* GaB3N2P2 (No. 156): GGA-PBE (remark: doubtful: it includes the strain energy of another functional's geometry) formation energy -0.28 eV per atom